Computed values

According to LDA, HfTi4Se10 (P-3m1) (-1.2% equibiaxial strain in (0001)) has a computed band gap of 0.00 eV.
At the HSE06@PBE level, a 2D sheet of GaNbS2Se2 (remark: doubtful) shows an electron affinity of 4.88 eV.